{"formula": "NpTe (neptunium monotelluride)", "sg": "Fm3̄m, no. 225", "case": "(110) surface, 8.6 Å slab", "xc": "HSE12s", "largest spin moment on one atom [μB]": 4.011}
{"formula": "Rb3KZn2Ge2", "sg": "Pm", "case": "Sr substituting for Rb (site 3 of 3), 1 in 12", "xc": "HSE06 hybrid DFT", "largest spin moment on one atom [μB]": 0.025}
{"formula": "Cs₄HClBr₂", "sg": "P2/m, no. 10", "case": "S substitutional on Cl, on 1 of 4 sublattice sites", "xc": "r2SCAN meta-GGA", "remark": "doubtful", "largest spin moment on one atom [μB]": 0.868}
{"formula": "VOF₃ (vanadium oxytrifluoride)", "case": "neutral O vacancy in a sheet, supercell of 40 atoms", "xc": "HSE06 hybrid DFT", "remark": "doubtful: two programs disagree under PBEsol", "largest spin moment on one atom [μB]": 1.512}
{"formula": "NpO₂F₂ (neptunyl fluoride)", "sg": "R3̄m, no. 166", "case": "two-dimensional (2D) nanosheet, number of layers: 1", "xc": "rVV10+SOC", "largest spin moment on one atom [μB]": 0.890, "largest orbital moment on one atom, in size [μB]": 1.868}
{"formula": "BaTaRhO₆", "sg": "P312, no. 149", "xc": "DFT-LDA", "largest spin moment on one atom [μB]": 0.995}
{"formula": "CrCdO₆I(112̄0) surface", "sg": "P312, no. 149", "case": "10.2 Å slab", "xc": "r2SCAN meta-GGA", "remark": "not the ground state; doubtful: two programs disagree under PBEsol", "largest spin moment on one atom [μB]": 2.441}
{"formula": "Fe₅Co₂Pt₂Ni(110) surface", "sg": "P4mm, no. 99", "case": "5.7 Å slab", "xc": "HSE06 hybrid DFT", "largest spin moment on one atom [μB]": 3.567}